Computed values

When Hf4Ti4BiAsSb2 (space group Amm2) is calculated with optB88-vdW, the ΔHf is -0.43 eV atom⁻¹.